Calculated properties

[PBE+D3(BJ)] GaInSe2 in R3m, 2D slab, 2L: cleavage energy E_cl = 0.31 J m-2
[PBE+D3(BJ)] ZrHf2S6 in R-3, 2D slab, 1-layer: cleavage energy E_cl = 0.39 J m-2